B3LYP-D4/C-PCM run on intermediate in the aqueous cleavage of the Ge-O bond of Ge(OH)3-OH by HF with H3O⁺, 3 further explicit waters, etchant at 1 mol/L, its parts already together, associative path; at this point: adduct finished: interatomic distance r(Ge-O) for the bond to the departing group = 1.989 angstrom, new Ge–F bond length = 1.842 angstrom, angle of the new bond relative to the bond to the leaving group = 180 degrees
B3LYP-D4/C-PCM run on first transition state in the aqueous cleavage of the Ge-O bond of Ge(OH)3-OSiH3 (a cluster model of SiGe's oxide) by OH⁻, 4 further explicit waters, etchant at 1 mol/L, associative path; at this point: Ge-O forms finished: interatomic distance r(Ge-O) for the bond to the departing group = 1.815 angstrom, magnitude of the unstable-mode frequency = 76 cm-1, length of the partially formed Ge-O bond = 2.361 angstrom, angle θ between the incipient bond and the bond to the leaving group (LG) = 174 degrees
B3LYP-D4/C-PCM run on 2nd intermediate of H3O⁺-mediated acid hydrolysis of the Ge–O bond of Ge(OGeH3)2(OH)–OGeH3 (cluster model, GeO2) in aqueous solution, 3 further explicit waters, etchant at 1 mol/L, associative path; at this point: adduct finished: interatomic distance r(Ge-O) for the bond to the departing group = 1.756 angstrom
ωB97X-D3(BJ) run on GeCl3OH + H2O → GeCl2(OH)2 + HCl (gas-phase protonolysis) finished: distance between the newly bonded Ge and O atoms in the first product = 1.74 angstrom, Ge-O Mayer BO (bond formed, product 1) = 1.16, q_Ge (Hirshfeld, product 1) = 0.54 e, r_H–Cl (new bond in product 2) = 1.28 angstrom, Mayer bond order of the second product's new hydrogen–chlorine bond = 0.99
B3LYP-D4/C-PCM run on Int2 (Ge(OH)3-OGe(OH)3 + HF, Ge–O cleavage, GeO2 cluster model, aq.), 6 further explicit waters, etchant at 1 mol/L, associative path; at this point: adduct finished: interatomic distance r(Ge-O) for the bond to the departing group = 2.000 angstrom, new Ge–F bond length = 1.831 angstrom, angle of the new bond relative to the bond to the leaving group = 178 degrees
B3LYP-D4/C-PCM run on the third transition state in the aqueous cleavage of the Ge-O bond of GeF3-OSi(OH)3 (a cluster model of a silicate of Ge) by HCl, 3 further explicit waters, etchant at 1 mol/L, its parts already together, associative path; at this point: H transfer finished: interatomic distance r(Ge-O) for the bond to the departing group = 1.958 angstrom, magnitude of the unstable-mode frequency = 397 cm-1
B3LYP-D4/C-PCM run on first-formed intermediate in the aqueous reaction of H3PO4 with the GeO2 model cluster Ge(OH)3-OGe(OH)3 that cleaves the germanium–oxygen bond, 4 further explicit waters, etchant at 1 mol/L, associative path; at this point: adduct finished: interatomic distance r(Ge-O) for the bond to the departing group = 1.808 angstrom
B3LYP-D4/C-PCM run on the second transition state in the aqueous cleavage of the Ge-O bond of Ge(SiH3)3-OH (a cluster model of SiGe) by acid hydrolysis with H3O⁺, 3 further explicit waters, etchant at 1 mol/L, associative path; at this point: Ge-O breaks and H transfer finished: interatomic distance r(Ge-O) for the bond to the departing group = 2.731 angstrom, magnitude of the unstable-mode frequency = 478 cm-1
ωB97X-D3(BJ) run on GeH2(OH)2 + H2O → GeH(OH)3 + H2 (gas-phase protonolysis) finished: distance between the newly bonded Ge and O atoms in the first product = 1.76 angstrom, Ge-O Mayer BO (bond formed, product 1) = 1.10, q_Ge (Hirshfeld, product 1) = 0.57 e, d(H–H) of the new bond in the second product = 0.76 angstrom, MBO(H–H) for the new bond in product 2 = 1.00
B3LYP-D4/C-PCM run on third intermediate in the aqueous cleavage of the Ge-O bond of Ge(OH)F2-OSiH3 (a cluster model of SiGe's oxide) by HF with H3O⁺, 3 further explicit waters, etchant at 1 mol/L, its parts already together, associative path; at this point: adduct finished: interatomic distance r(Ge-O) for the bond to the departing group = 1.988 angstrom
B3LYP-D4/C-PCM run on second intermediate in the aqueous cleavage of the Ge-O bond of GeF3-OSi(OH)3 (a cluster model of a silicate of Ge) by acid hydrolysis with H3O⁺, 3 further explicit waters, etchant at 1 mol/L, associative path; at this point: adduct finished: interatomic distance r(Ge-O) for the bond to the departing group = 1.808 angstrom
B3LYP-D4/C-PCM run on intermediate formed during Ge–O scission of Ge(OH)3-OGe(OH)3 (GeO2 model cluster) by OH⁻ in water, 1 further explicit water, etchant at 1 mol/L, associative path; at this point: adduct finished: interatomic distance r(Ge-O) for the bond to the departing group = 1.899 angstrom
B3LYP-D4/C-PCM run on second transition state in the aqueous cleavage of the Ge-O bond of Ge(GeH3)(OH)2-OGeH3 (a cluster model of germanium's native oxide) by water, 3 further explicit waters, in pure water, associative path; at this point: Ge-O breaks finished: interatomic distance r(Ge-O) for the bond to the departing group = 2.657 angstrom, magnitude of the unstable-mode frequency = 88 cm-1
B3LYP-D4/C-PCM run on first transition state for Ge-O bond cleavage by F⁻ in the GeO2 cluster model Ge(OH)3-OGe(OH)3 in water, 6 further explicit waters, etchant at 1 mol/L, associative path; at this point: Ge-F forms finished: interatomic distance r(Ge-O) for the bond to the departing group = 1.794 angstrom, magnitude of the unstable-mode frequency = 136 cm-1, length of the partially formed Ge-F bond = 2.437 angstrom, angle θ between the incipient bond and the bond to the leaving group (LG) = 83 degrees